At the r²SCAN level, CuHfZn$_{2}$ (#216) shows an atomic volume of 14.9 Å3/atom.